When an O atom (bonded to 2 Ga and 1 Zn at 1.85 to 1.99 Å) in low-density a-InGaZnO4 (ρ = 5.24 g/cm³) (defect-free, quenched sample 8) is calculated with LAK on r²SCAN geometries (remark: such values missed their lab check; a learned potential made the glass), the C_Q(¹⁷O) is 3.72 MHz.